Computed values

FeTiAsSe2 (P21/m, no. 11)
functional: r2SCAN+rVV10
theoretical density: 5.96 g/cm³
energy relative to competing phases: 27 meV per atom
cohesion energy: 4.47 eV/atom
density of states at the Fermi energy: 0.22 per eV per atom